wurtzite AlN [P63mc], Hg on Al's site, charge +1, spin 1, about Cs symmetry, nucleus: Al with 4 N at 1.87 to 1.89 Å, 1.89 Å from the atom with the most spin, mean of 2 alike by hybrid DFT (HSE06) (remark: the sign means little, as η is near 1) => ²⁷Al quadrupolar coupling constant 3.71 MHz, quadrupole asymmetry parameter 0.92
theta-Al2O3, Ga(Al)–N(O), charge 0, spin 1/2, on the Al site with 4 O at a mean 1.77 Å and the O site with 3 Al at a mean 1.79 Å, about C1 symmetry, nucleus: Al with 3 O at 1.75 to 1.79 Å and 1 N at 1.82 Å, 1.82 Å from the atom with the most spin by PBEsol on HSE06 geometries => ²⁷Al quadrupolar coupling constant 5.06 MHz, site spin magnetisation (Voronoi-cell integration) 0.005 electrons